When CoCaP4O12 (No. 15) is calculated with r²SCAN+U, the modulus of rigidity (G) is 30.7 GPa, the elastic modulus (E) is 77.3 GPa, the Poisson's coefficient ν is 0.26, the calculated density is 2.97 g/cm³, the B is 51.0 GPa and the universal anisotropy factor A_U is 1.2.